formula	space group	theory	result
Na4UMo4O16	I41/a, no. 88	r²SCAN+U	single-axis rms displacement u_rms (Na, 298 K) 0.126 Å; single-axis rms displacement u_rms (U, 298 K) 0.080 Å; single-axis rms displacement u_rms (Mo, 298 K) 0.091 Å; single-axis rms displacement u_rms (O, 298 K) 0.117 Å
KBOC	R3m, no. 160	r²SCAN	single-axis rms displacement u_rms (K, 298 K) 0.132 Å; single-axis rms displacement u_rms (B, 298 K) 0.082 Å; single-axis rms displacement u_rms (O, 298 K) 0.098 Å; single-axis rms displacement u_rms (Cl, 298 K) 0.159 Å
alpha-chromic oxide	-	r²SCAN+U	single-axis rms displacement u_rms (Cr, 298 K) 0.052 Å; single-axis rms displacement u_rms (O, 298 K) 0.062 Å
Eu2PdH4	Pnma	r²SCAN	single-axis rms displacement u_rms (Eu, 298 K) 0.103 Å; single-axis rms displacement u_rms (Pd, 298 K) 0.103 Å; single-axis rms displacement u_rms (H, 298 K) 0.197 Å
Mo3Zn2N	P4132, no. 213	r²SCAN	single-axis rms displacement u_rms (Mo, 298 K) 0.065 Å; single-axis rms displacement u_rms (Zn, 298 K) 0.070 Å; single-axis rms displacement u_rms (N, 298 K) 0.072 Å
K3U2ZrO9	P3m1, no. 156	r²SCAN+U	single-axis rms displacement u_rms (K, 298 K) 0.111 Å; single-axis rms displacement u_rms (U, 298 K) 0.051 Å; single-axis rms displacement u_rms (Zr, 298 K) 0.057 Å; single-axis rms displacement u_rms (O, 298 K) 0.108 Å
Li3Y(BO3)2	P21/c, no. 14	r²SCAN	single-axis rms displacement u_rms (Li, 298 K) 0.107 Å; single-axis rms displacement u_rms (Y, 298 K) 0.071 Å; single-axis rms displacement u_rms (B, 298 K) 0.077 Å; single-axis rms displacement u_rms (O, 298 K) 0.089 Å
antifluorite potassium telluride	-	r²SCAN+rVV10	single-axis rms displacement u_rms (K, 298 K) 0.172 Å; single-axis rms displacement u_rms (Te, 298 K) 0.152 Å
K4HgAs2	R-3m, no. 166	r²SCAN+rVV10	single-axis rms displacement u_rms (K, 298 K) 0.177 Å; single-axis rms displacement u_rms (Hg, 298 K) 0.148 Å; single-axis rms displacement u_rms (As, 298 K) 0.150 Å
MoSeCl3	C2/c, no. 15	r²SCAN+U+rVV10	single-axis rms displacement u_rms (Mo, 298 K) 0.118 Å; single-axis rms displacement u_rms (Se, 298 K) 0.146 Å; single-axis rms displacement u_rms (Cl, 298 K) 0.149 Å
MgFeRhO4	P4122, no. 91	r²SCAN+U	single-axis rms displacement u_rms (Mg, 298 K) 0.073 Å; single-axis rms displacement u_rms (Fe, 298 K) 0.071 Å; single-axis rms displacement u_rms (Rh, 298 K) 0.056 Å; single-axis rms displacement u_rms (O, 298 K) 0.072 Å
CoPtF6	R-3, no. 148	r²SCAN+U	single-axis rms displacement u_rms (Co, 298 K) 0.084 Å; single-axis rms displacement u_rms (Pt, 298 K) 0.075 Å; single-axis rms displacement u_rms (F, 298 K) 0.109 Å
Co3MnO8	P63mc, no. 186	r²SCAN+U	single-axis rms displacement u_rms (Co, 298 K) 0.053 Å; single-axis rms displacement u_rms (Mn, 298 K) 0.055 Å; single-axis rms displacement u_rms (O, 298 K) 0.065 Å
ferrous titanate	P1, no. 1	r²SCAN+U	single-axis rms displacement u_rms (Fe, 298 K) 0.074 Å; single-axis rms displacement u_rms (Ti, 298 K) 0.066 Å; single-axis rms displacement u_rms (O, 298 K) 0.076 Å
CaMn2Bi2	P-3m1, no. 164	r²SCAN+rVV10	single-axis rms displacement u_rms (Ca, 298 K) 0.122 Å; single-axis rms displacement u_rms (Mn, 298 K) 0.121 Å; single-axis rms displacement u_rms (Bi, 298 K) 0.111 Å
Cu2In2SiS6	Cc, no. 9	r²SCAN	single-axis rms displacement u_rms (Cu, 298 K) 0.148 Å; single-axis rms displacement u_rms (In, 298 K) 0.110 Å; single-axis rms displacement u_rms (Si, 298 K) 0.087 Å; single-axis rms displacement u_rms (S, 298 K) 0.105 Å
ZnNiSnO4	Imma, no. 74	r²SCAN+U	single-axis rms displacement u_rms (Zn, 298 K) 0.074 Å; single-axis rms displacement u_rms (Ni, 298 K) 0.066 Å; single-axis rms displacement u_rms (Sn, 298 K) 0.059 Å; single-axis rms displacement u_rms (O, 298 K) 0.071 Å
K5AuO2I2	Pbam, no. 55	r²SCAN+rVV10	single-axis rms displacement u_rms (K, 298 K) 0.137 Å; single-axis rms displacement u_rms (Au, 298 K) 0.104 Å; single-axis rms displacement u_rms (O, 298 K) 0.119 Å; single-axis rms displacement u_rms (I, 298 K) 0.134 Å
CaSn(H2PO2)6	R-3, no. 148	r²SCAN+rVV10	single-axis rms displacement u_rms (Ca, 298 K) 0.140 Å; single-axis rms displacement u_rms (Sn, 298 K) 0.117 Å; single-axis rms displacement u_rms (H, 298 K) 0.227 Å; single-axis rms displacement u_rms (P, 298 K) 0.138 Å; single-axis rms displacement u_rms (O, 298 K) 0.170 Å
Al2Se3	P3m1	r²SCAN+rVV10	single-axis rms displacement u_rms (Al, 298 K) 0.104 Å; single-axis rms displacement u_rms (Se, 298 K) 0.098 Å
cubic zinc telluride	-	r²SCAN+rVV10	single-axis rms displacement u_rms (Zn, 298 K) 0.122 Å; single-axis rms displacement u_rms (Te, 298 K) 0.104 Å
alpha-trilithium hexafluoroaluminate	-	r²SCAN	single-axis rms displacement u_rms (Li, 298 K) 0.122 Å; single-axis rms displacement u_rms (Al, 298 K) 0.077 Å; single-axis rms displacement u_rms (F, 298 K) 0.100 Å
o'-phosphorus(V) oxide	-	r²SCAN+rVV10	single-axis rms displacement u_rms (P, 298 K) 0.073 Å; single-axis rms displacement u_rms (O, 298 K) 0.095 Å
MgFeIrO6	P-31c, no. 163	r²SCAN+U	single-axis rms displacement u_rms (Mg, 298 K) 0.074 Å; single-axis rms displacement u_rms (Fe, 298 K) 0.072 Å; single-axis rms displacement u_rms (Ir, 298 K) 0.053 Å; single-axis rms displacement u_rms (O, 298 K) 0.074 Å
LuBi2O4Br	P4/mmm, no. 123	r²SCAN	single-axis rms displacement u_rms (Lu, 298 K) 0.077 Å; single-axis rms displacement u_rms (Bi, 298 K) 0.074 Å; single-axis rms displacement u_rms (O, 298 K) 0.085 Å; single-axis rms displacement u_rms (Br, 298 K) 0.119 Å
Ag2CdSnS4	I-42m	r²SCAN+rVV10	single-axis rms displacement u_rms (Ag, 298 K) 0.217 Å; single-axis rms displacement u_rms (Cd, 298 K) 0.153 Å; single-axis rms displacement u_rms (Sn, 298 K) 0.117 Å; single-axis rms displacement u_rms (S, 298 K) 0.148 Å
BaV4O9	P2/c, no. 13	r²SCAN+U	single-axis rms displacement u_rms (Ba, 298 K) 0.108 Å; single-axis rms displacement u_rms (V, 298 K) 0.069 Å; single-axis rms displacement u_rms (O, 298 K) 0.087 Å
Ca7CuPt2O12	C2, no. 5	r²SCAN	single-axis rms displacement u_rms (Ca, 298 K) 0.082 Å; single-axis rms displacement u_rms (Cu, 298 K) 0.082 Å; single-axis rms displacement u_rms (Pt, 298 K) 0.057 Å; single-axis rms displacement u_rms (O, 298 K) 0.089 Å
SnVO2	C2/m	r²SCAN+U	single-axis rms displacement u_rms (Sn, 298 K) 0.097 Å; single-axis rms displacement u_rms (V, 298 K) 0.068 Å; single-axis rms displacement u_rms (O, 298 K) 0.077 Å
full-Heusler Co2HfSn	-	r²SCAN	single-axis rms displacement u_rms (Co, 298 K) 0.069 Å; single-axis rms displacement u_rms (Hf, 298 K) 0.057 Å; single-axis rms displacement u_rms (Sn, 298 K) 0.061 Å
Ca2TaWO6	R3, no. 146	r²SCAN+U	single-axis rms displacement u_rms (Ca, 298 K) 0.094 Å; single-axis rms displacement u_rms (Ta, 298 K) 0.056 Å; single-axis rms displacement u_rms (W, 298 K) 0.055 Å; single-axis rms displacement u_rms (O, 298 K) 0.090 Å
Cd2BeO3	Cmc21, no. 36	r²SCAN	single-axis rms displacement u_rms (Cd, 298 K) 0.097 Å; single-axis rms displacement u_rms (Be, 298 K) 0.082 Å; single-axis rms displacement u_rms (O, 298 K) 0.092 Å